Simulation summary

La2O3(0001) (hexagonal, hydroxylated, 10.0 OH/nm²), surface O atom (bonded to 2 H and 2 La; donating an H bond to Cl, donating an H bond to O; 0.2 Å above the adsorbate-free surface's top heavy atom) beside intact adsorbed MoO2Cl2, coverage 0.83 × 10¹⁴ cm⁻²
functional: r2SCAN+rVV10
remark: one of several forms of this termination; the surface is metastable, as it has a lower form; partly dissociated, with a bond stretched by over 18%; a bond of the surface opens
shortest O–H bond length: 0.98 Å
max. O-H bond distance: 1.02 Å
shortest O–La bond length: 2.56 Å
max. O-La bond distance: 2.82 Å
H-to-acceptor separation in the H bond donated to oxygen: 1.54 Å
H-to-acceptor separation in the H bond donated to chlorine: 2.18 Å